Computed values

According to LDA, In3BN3Sb (space group P3m1) has a density of states within about 0.2 eV of the Fermi energy of 0.169 states/eV per atom.
At the PBEsol level, the tantalum indium telluride Ta3In2Te6 (space group R32) shows a density ρ of 8.457 g cm⁻³, a ⟨d_NN⟩ of 2.868 Å, a length of lattice vector a of 6.357 Å, a lattice constant c of 25.89 Å and an average Te-site bond length (3 nearest neighbors) of 2.778 Å.
According to HSE06, BiMg2SbO6 (space group R-3) has a photon energy at which the absorption coefficient reaches 10 μm⁻¹ of 4.398 eV, a reflectivity at 589 nm of 11.24 %, a refractive index at 589 nm of 2.009, an extinction coefficient k at 589 nm of 0.000, a refractive index at 193 nm of 2.423 and an extinction coefficient k at 193 nm of 0.972.
According to rVV10, C6H7NS3 (space group P21/m) has an atomic volume of 11.8 Å3/atom.